## Al2Ru2LaB (P4/mmm, No. 123)
PBE results
modulus of rigidity: 93 GPa
E: 227 GPa